Simulation summary

HSE06 hybrid DFT gives Au2Al in Cmmm, orthorhombic a calculated band-gap energy of 0.00 eV. As measured, Au2Al (phase not stated) has a band gap of 0 eV (metallic, no gap).
DFT (PBEsol) gives MgZn2SeTe2 in Imm2, orthorhombic a calculated band-gap energy of 1.53 eV.